Crystal & Symmetry & Functional & Result \\
\hline
Ca$_2$NiCu$_2$ & Immm & DFT-r2SCAN & mean Bader basin volume (Ca) 14.8 Å³; mean Bader basin volume (Ni) 23.4 Å³; mean Bader basin volume (Cu) 21.3 Å³ \\
ZnAl$_2$I$_8$ & C2/m & r²SCAN+rVV10 & formation energy -0.7 eV per atom \\
CoZrSbO6 & P42nm & r²SCAN+U & Neel temperature 4.6 K; mean field temperature 55 K; Curie Weiss temperature -59 K \\
TaNi$_9$Si$_2$ & P4/mmm & DFT-r2SCAN & shear modulus 111 GPa; Young's modulus 289 GPa; Poisson ratio 0.30; density 9.67 g/cm³; hydrostatic bulk modulus 239 GPa; universal anisotropy index 0.38 \\
MgNiGa$_2$ & Cmcm & DFT-r2SCAN & resistivity times mean free path along worst axis 18.2 ×10⁻¹⁶ Ω m² \\
GeSi & P2$_1$ & r²SCAN shifted to the HSE06 gap & computed onset above band gap 1.32 eV; onset of direct absorption at 10 per μm 2.61 eV; direct absorption at 589 nm 0.25 per μm; efficiency of an ideal solar cell 0.5 μm thick by direct absorption 6.9 % \\
Cs2ReO3Cl3 & Pnma & r²SCAN+rVV10 & mean Bader charge (Cs) 0.90 e; mean Bader charge (Re) 2.80 e; mean Bader charge (O) -0.86 e; mean Bader charge (Cl) -0.67 e \\
AgGe$_4$Te$_5$ & I4/mmm & r²SCAN+rVV10 & absorption of a small sphere in water (400 to 700 nm) 7.6 μm²/μm³; absorption of a small sphere in water (700 to 1350 nm) 1.7 μm²/μm³ \\
La$_4$BiSbTe$_2$ & P2/m & r²SCAN+rVV10 & reflectance (450 nm) 34 %; reflectance (550 nm) 31 %; reflectance (633 nm) 29 %; reflectance (650 nm) 29 % \\
C28H38Br2Cu2N2P2PtS2 & P-1 & r²SCAN+rVV10 & electron effective mass 2.50 electron masses \\
Tl$_3$Mn$_2$ScTe$_6$ & C2/m & r²SCAN+rVV10 & mean Bader basin volume (Tl) 29.5 Å³; mean Bader basin volume (Mn) 13.7 Å³; mean Bader basin volume (Sc) 11.9 Å³; mean Bader basin volume (Te) 37.2 Å³ \\
BaCaAsF & P4/nmm & r²SCAN+rVV10 & electron effective mass 0.96 electron masses \\